Simulation summary

r2SCAN gives a-Fe$_{0.61}$B$_{0.21}$P$_{0.18}$ (remark: a learned potential made the glass) a harmonic specific heat at 100 K of 0.241 kJ/(kg K), a harmonic specific heat at 150 K of 0.351 kJ/(kg K), a harmonic specific heat at 200 K of 0.421 kJ/(kg K), a harmonic specific heat at 250 K of 0.467 kJ/(kg K), a harmonic specific heat at room temperature of 0.498 kJ/(kg K) and a harmonic specific heat at 400 K of 0.534 kJ/(kg K).